Hf-Zr-Ta-Ti compound Hf₂ZrTa₃Ti₆ (Cmmm) by r²SCAN+rVV10 → heat of formation 0.09 eV atom⁻¹
Hf-Pd-Ga compound Hf₂PdGa (Fm3̄m) by r²SCAN+SOC (remark: doubtful: it includes the strain energy of another functional's geometry) → heat of formation -0.46 eV atom⁻¹
Mn-Re-Rh-Al compound MnReRh₄Al₆ (I4/mmm) by vdW-DF-cx (remark: doubtful: it includes the strain energy of another functional's geometry) → heat of formation -0.73 eV atom⁻¹
La₂CdCuSi₂ (lanthanum cadmium copper silicide) (P6̄m2) by vdW-DF3-opt2 → heat of formation -0.54 eV atom⁻¹
Hf₂CAl (R3m) by HSE06 (remark: doubtful: it includes the strain energy of another functional's geometry) → heat of formation -0.76 eV atom⁻¹
HfZrCN (Pmma) by WC (remark: doubtful: it includes the strain energy of another functional's geometry) → heat of formation -1.34 eV atom⁻¹
Cs₂Au₂ZnHgTe₄ (C222) by PET-OMAD-S (machine-learned potential) → heat of formation -0.47 eV atom⁻¹
KAuSe (potassium gold selenide) (Cmcm) by r²SCAN+SOC → heat of formation -0.83 eV atom⁻¹
SrGeP₂ (I4̄2d) by vdW-DF-C09 (remark: doubtful: it includes the strain energy of another functional's geometry) → heat of formation -0.59 eV atom⁻¹
AgNbSe3 (Cmcm) by PET-OMat-S (machine-learned potential) → heat of formation -0.51 eV atom⁻¹
Zr-Au-Sn compound ZrAuSn₂ (P4/mmm) by PET-MAD-S 1.6 (machine-learned potential) → heat of formation -0.34 eV atom⁻¹
Ti3CoRh2 (P4/mmm) by r2SCAN (remark: doubtful) → heat of formation -0.68 eV atom⁻¹
Ni2CuPb (I4/mmm) by LDA (remark: doubtful: it includes the strain energy of another functional's geometry) → heat of formation 0.13 eV atom⁻¹
InGa₂P₃ (indium gallium phosphide) (C222) by AM05 (remark: doubtful: it includes the strain energy of another functional's geometry) → heat of formation -0.33 eV atom⁻¹
ZrSn₃SSe₇ (P3m1) by SCAN (remark: doubtful: it includes the strain energy of another functional's geometry) → heat of formation -0.65 eV atom⁻¹
Sc2C (Fd-3m) by LDA (remark: doubtful: it includes the strain energy of another functional's geometry) → heat of formation -0.48 eV atom⁻¹